DFT results

r2SCAN ΔSCF on r2SCAN+rVV10 geometries predicts that a C atom (in a molecule with no bond to the surface; bonded to 3 H and O; one of 3 alike) of intact adsorbed Si(nPr)(OMe)3 on (101) surface of α-cristobalite SiO₂ bearing 2.4 trimethylsiloxy and 2.4 OH groups per square nanometer (coverage 0.61 per nm²) (remark: not checked against measurements; one of several forms of this termination) has a core-level C 1s binding-energy shift (relative to C bonded to 3 H and O in gaseous Si(nPr)(OMe)3, a mean over 3 such atoms) of -0.93 eV, an initial-state part of the C 1s shift (relative to C bonded to 3 H and O in gaseous Si(nPr)(OMe)3, a mean over 3 such atoms) of 0.14 eV and a final-state (screening) part of the C 1s shift (relative to C bonded to 3 H and O in gaseous Si(nPr)(OMe)3, a mean over 3 such atoms) of -1.07 eV.